Computed values

r2SCAN predicts that orthorhombic SrIr2B2 [Fddd, No. 70] has an absorption of a small sphere in water (400 to 700 nm) of 12 μm²/μm³ and an absorption of a small sphere in water (700 to 1350 nm) of 6.2 μm²/μm³.

r2SCAN predicts that orthorhombic In3Sn [Immm, No. 71] has an absorption of a small sphere in water (400 to 700 nm) of 4.0 μm²/μm³ and an absorption of a small sphere in water (700 to 1350 nm) of 0.94 μm²/μm³.

r2SCAN gives Ag3Au4Ga2 [C2/m] an absorption of a small sphere in water (400 to 700 nm) of 22 μm²/μm³ and an absorption of a small sphere in water (700 to 1350 nm) of 2.0 μm²/μm³.

r2SCAN gives orthorhombic BaNi2In3 [Cmcm, No. 63] an absorption of a small sphere in water (400 to 700 nm) of 18 μm²/μm³ and an absorption of a small sphere in water (700 to 1350 nm) of 6.6 μm²/μm³.

r2SCAN predicts that Ag6AuZn [Amm2] has an absorption of a small sphere in water (400 to 700 nm) of 32 μm²/μm³ and an absorption of a small sphere in water (700 to 1350 nm) of 1.4 μm²/μm³.

r²SCAN+rVV10 gives La4SiTe2Se [P2/m] an absorption of a small sphere in water (400 to 700 nm) of 14 μm²/μm³ and an absorption of a small sphere in water (700 to 1350 nm) of 14 μm²/μm³.

r2SCAN predicts that orthorhombic Y3Cu5 [Cmcm, No. 63] has an absorption of a small sphere in water (400 to 700 nm) of 26 μm²/μm³ and an absorption of a small sphere in water (700 to 1350 nm) of 3.8 μm²/μm³.

r2SCAN predicts that tetragonal SrYAu2 [P4/mmm, No. 123] has an absorption of a small sphere in water (400 to 700 nm) of 30 μm²/μm³ and an absorption of a small sphere in water (700 to 1350 nm) of 7.6 μm²/μm³.

r2SCAN predicts that orthorhombic MgZrZn10 [Pmmm, No. 47] has an absorption of a small sphere in water (400 to 700 nm) of 9.4 μm²/μm³ and an absorption of a small sphere in water (700 to 1350 nm) of 4.1 μm²/μm³.

r²SCAN+rVV10 predicts that monoclinic Sc4CBr4Cl [C2/m, No. 12] has an absorption of a small sphere in water (400 to 700 nm) of 16 μm²/μm³ and an absorption of a small sphere in water (700 to 1350 nm) of 10 μm²/μm³.

r²SCAN+rVV10 gives rhombohedral InGe6Se8 [R-3, No. 148] an absorption of a small sphere in water (400 to 700 nm) of 7.6 μm²/μm³ and an absorption of a small sphere in water (700 to 1350 nm) of 2.2 μm²/μm³.

r2SCAN gives monoclinic ZrNb2Co [P2_1/m, No. 11] an absorption of a small sphere in water (400 to 700 nm) of 11 μm²/μm³ and an absorption of a small sphere in water (700 to 1350 nm) of 3.3 μm²/μm³.

r2SCAN gives trigonal V4Mn2Fe3 [P-3m1, No. 164] an absorption of a small sphere in water (400 to 700 nm) of 11 μm²/μm³ and an absorption of a small sphere in water (700 to 1350 nm) of 4.7 μm²/μm³.

r2SCAN gives orthorhombic Ce2RhN3 [Immm, No. 71] an absorption of a small sphere in water (400 to 700 nm) of 17 μm²/μm³ and an absorption of a small sphere in water (700 to 1350 nm) of 5.8 μm²/μm³.

r²SCAN+rVV10 predicts that rhombohedral LaZr4Se8 [R-3m, No. 166] has an absorption of a small sphere in water (400 to 700 nm) of 16 μm²/μm³ and an absorption of a small sphere in water (700 to 1350 nm) of 11 μm²/μm³.

r2SCAN gives orthorhombic HfTaGa [Ima2, No. 46] an absorption of a small sphere in water (400 to 700 nm) of 14 μm²/μm³ and an absorption of a small sphere in water (700 to 1350 nm) of 4.8 μm²/μm³.

r2SCAN predicts that hexagonal La3TiAs5 [P6_3/mcm, No. 193] has an absorption of a small sphere in water (400 to 700 nm) of 13 μm²/μm³ and an absorption of a small sphere in water (700 to 1350 nm) of 4.6 μm²/μm³.

r2SCAN gives tetragonal ScCuGa5 [P4/mmm, No. 123] an absorption of a small sphere in water (400 to 700 nm) of 11 μm²/μm³ and an absorption of a small sphere in water (700 to 1350 nm) of 3.6 μm²/μm³.

r2SCAN gives orthorhombic CrAlGe [Fdd2, No. 43] an absorption of a small sphere in water (400 to 700 nm) of 7.4 μm²/μm³ and an absorption of a small sphere in water (700 to 1350 nm) of 4.0 μm²/μm³.

r2SCAN predicts that tetragonal Y3MgRu2 [P4/mmm, No. 123] has an absorption of a small sphere in water (400 to 700 nm) of 20 μm²/μm³ and an absorption of a small sphere in water (700 to 1350 nm) of 6.9 μm²/μm³.

r2SCAN gives tetragonal ZrRuIr2 [P4/mmm, No. 123] an absorption of a small sphere in water (400 to 700 nm) of 12 μm²/μm³ and an absorption of a small sphere in water (700 to 1350 nm) of 3.7 μm²/μm³.

r2SCAN gives monoclinic Sr2PdPt [P2_1/m, No. 11] an absorption of a small sphere in water (400 to 700 nm) of 18 μm²/μm³ and an absorption of a small sphere in water (700 to 1350 nm) of 6.9 μm²/μm³.

r2SCAN predicts that tetragonal CaScTiPt2 [I-4m2, No. 119] has an absorption of a small sphere in water (400 to 700 nm) of 20 μm²/μm³ and an absorption of a small sphere in water (700 to 1350 nm) of 7.7 μm²/μm³.

r2SCAN gives Ba2Ni3CuSi2 [P3m1] an absorption of a small sphere in water (400 to 700 nm) of 28 μm²/μm³ and an absorption of a small sphere in water (700 to 1350 nm) of 6.5 μm²/μm³.